compound, symmetry, theory, result, experimental value
rhombohedral Fe₂(SO₄)₃, -, r2SCAN+rVV10, crystallographic density Dx 3.08 g cm⁻³; energy relative to competing phases -167 meV per atom; cohesive energy 4.68 eV atom⁻¹, "density 3.1 g/cm³ (rhombohedral, 298 K)"
Ca₃SiO, I4₁/a, r2SCAN+rVV10, crystallographic density Dx 2.21 g cm⁻³; energy relative to competing phases 223 meV per atom; cohesive energy 4.31 eV atom⁻¹, -
MgBe₂N₂, P3̄m1, r2SCAN+rVV10, crystallographic density Dx 3.10 g cm⁻³; energy relative to competing phases -99 meV per atom; cohesive energy 5.10 eV atom⁻¹, -
RbAg₂VO₄, I4̄2m, r2SCAN+rVV10, crystallographic density Dx 5.57 g cm⁻³; energy relative to competing phases 15 meV per atom; cohesive energy 4.58 eV atom⁻¹, -
CdSe2O5, C2/c, r2SCAN+rVV10, crystallographic density Dx 4.96 g cm⁻³; energy relative to competing phases -2 meV per atom; cohesive energy 3.64 eV atom⁻¹, -
Na2Ti4O9, P-3c1, r2SCAN+rVV10, crystallographic density Dx 3.93 g cm⁻³; energy relative to competing phases 157 meV per atom; cohesive energy 6.15 eV atom⁻¹, -
Ca₆Bi₂S₉, C2/c, DFT-r2SCAN, crystallographic density Dx 3.74 g cm⁻³; energy relative to competing phases 36 meV per atom; cohesive energy 4.39 eV atom⁻¹, -
Cu₇BeGe, Cm, DFT-r2SCAN, crystallographic density Dx 8.43 g cm⁻³; energy relative to competing phases 47 meV per atom; cohesive energy 3.86 eV atom⁻¹; DOS at EF 0.26 per eV per atom, -
CsNi2SiO3(AsO4), R-3, r2SCAN+U+rVV10, crystallographic density Dx 5.02 g cm⁻³; energy relative to competing phases 73 meV per atom, -
3C-SiC, F-43m, r2SCAN+rVV10, crystallographic density Dx 3.23 g cm⁻³; energy relative to competing phases -324 meV per atom; cohesive energy 6.59 eV atom⁻¹, "density 3.16 g/cm³ (β), cohesive energy 1239.9 kJ/mol (3C, 298 K, enthalpy of atomisation from thermochemical data)"
CaInN, P4/nmm, r2SCAN+rVV10, crystallographic density Dx 5.19 g cm⁻³; energy relative to competing phases 5 meV per atom; cohesive energy 3.95 eV atom⁻¹; DOS at EF 0.12 per eV per atom, -
CdIn₂GeN₄, I4̄2m, r2SCAN+rVV10, crystallographic density Dx 6.88 g cm⁻³; energy relative to competing phases 12 meV per atom; cohesive energy 3.88 eV atom⁻¹, -
Ni₁₇Rh₂O₂₀, P1̄, DFT-r2SCAN, crystallographic density Dx 6.95 g cm⁻³; energy relative to competing phases 35 meV per atom; cohesive energy 4.86 eV atom⁻¹, -
SmMgCu, P-62m, DFT-r2SCAN, crystallographic density Dx 5.97 g cm⁻³; energy relative to competing phases 8 meV per atom; DOS at EF 0.84 per eV per atom, -
Co16Al15B, Cmmm, DFT-r2SCAN, crystallographic density Dx 6.33 g cm⁻³; energy relative to competing phases 52 meV per atom; cohesive energy 4.71 eV atom⁻¹; DOS at EF 0.17 per eV per atom, -
ThSb₃N, P2₁/m, r2SCAN+rVV10, crystallographic density Dx 7.83 g cm⁻³; energy relative to competing phases 30 meV per atom; cohesive energy 4.77 eV atom⁻¹; DOS at EF 0.14 per eV per atom, -
BeZnAsI, P3m1, r2SCAN+rVV10, crystallographic density Dx 4.62 g cm⁻³; energy relative to competing phases 179 meV per atom; cohesive energy 2.72 eV atom⁻¹, -
Hg₃CdSe₄, Pmn2₁, r2SCAN+rVV10, crystallographic density Dx 7.40 g cm⁻³; energy relative to competing phases 25 meV per atom; cohesive energy 2.14 eV atom⁻¹; DOS at EF 0.00 per eV per atom, -
Na6HgTe3, P4/nmm, r2SCAN+rVV10, crystallographic density Dx 4.03 g cm⁻³; cohesive energy 2.47 eV atom⁻¹, -
NaBiTi₂O₆, Pmc2₁, DFT-r2SCAN, crystallographic density Dx 6.07 g cm⁻³; energy relative to competing phases 0 meV per atom; cohesive energy 5.63 eV atom⁻¹, "Na0.5Bi0.5TiO3 (alloy, rhombohedral perovskite, R3c): density 6.01 g/cm³ (ceramic, X-ray density, powder XRD Rietveld)"
MgAl₂Si₁₀O₂₄, P1, DFT-PBEsol, crystallographic density Dx 1.82 g cm⁻³; energy relative to competing phases 81 meV per atom, -
Fe5Pt4Au, P4/mmm, DFT-r2SCAN, crystallographic density Dx 14.79 g cm⁻³; energy relative to competing phases 28 meV per atom; cohesive energy 5.20 eV atom⁻¹; DOS at EF 0.63 per eV per atom, -
CoPSe, Pbca, DFT-r2SCAN, crystallographic density Dx 6.36 g cm⁻³; energy relative to competing phases -48 meV per atom; cohesive energy 4.02 eV atom⁻¹, "density 6.39 g/cm³ (pararammelsbergite type, 298 K, X-ray density)"
KBaTeF, P4/nmm, r2SCAN+rVV10, crystallographic density Dx 4.42 g cm⁻³; energy relative to competing phases 108 meV per atom; cohesive energy 4.11 eV atom⁻¹, -